Computed values

crystal; system; functional; remark; result
Si(OEt)4 adsorbed on hydroxylated monoclinic HfO2(-111), with 2.3 terminal OH, 2.3 bridging OH and 2.3 H2O per nm²; coverage 0.76 per nm², intact; HSE06-D3//r²SCAN+rVV10; not checked against measurements; adsorption energy (negative if bound) -1.44 eV
Ge–H cleavage of GeH(GeH3)F-H by OH⁻ (germanium cluster model, aqueous); with 3 extra explicit water molecules and 1 M etchant, via an associative route; ωB97M-V/C-PCM//B3LYP-D4; "this method missed its lab check; the change with temperature is unreliable; rough, as its top isn't a saddle; ωB97M-V's barriers for Ge and SiGe are far above those from measured etch rates"; log10 of the Eyring rate per bond in s⁻¹ (80 °C, 1 mol/L of etchant) -1.9
F⁻ formation from gaseous CrO2F2 by electron-induced ion-pair dissociation, leaving CrO2F⁺; -; CCSD(T)//ωB97X-D3(BJ); "not checked against measurements; some of this molecule's thresholds have a large triples correction"; thermochemical threshold energy at 0 K 11.92 eV
the gas-phase reaction SiI(CH3)3 → C2H6 + SiICH3; -; CCSD(T)//PBE0-D3(BJ); not checked against measurements; reaction enthalpy at 298 K 238.9 kJ/mol
F-substituted m-ZrO2(-111), initially bare, with 3.0 O per nm² removed and 2 F added for each; removal of one surface atom as ZrF4(g), periodic surface cell, 1.33 nm² in area; r²SCAN+rVV10; "not checked against measurements; an upper bound"; removal energy (at the easiest site found, with any ligands taken from the surface) 6.65 eV
reaction Mo(C6H6)2* → Mo(cyclo[CCHCHCHCHCH])(C6H6)* + H* on Mo(110); -; rev-vdW-DF2; this method missed its lab check; "activation barrier from the adsorbed reactant 0.67 eV; energy of the transition state relative to the gas-phase reactant -1.36 eV"
antipolar orthorhombic Pbca HfO2 with an aluminum cation fraction of 6.25% and a compensating oxygen-vacancy concentration of 1.56% of O sites; film constrained in plane to the (001) net of the polar phase, biaxially strained by -3%, own lowest-energy orientation, alloy modeled by one Hf30Al2O63 SQS; r²SCAN+rVV10; -; "volume per cation site 32.12 Å³; mean in-plane stress (positive if tensile) -3.3 GPa"
gas-phase dissociative electron attachment e⁻ + TiCpCl3 → TiCl3⁻ + Cp; -; ωB97M-V//ωB97X-D3(BJ); not checked against measurements; thermochemical threshold energy at 0 K 0.77 eV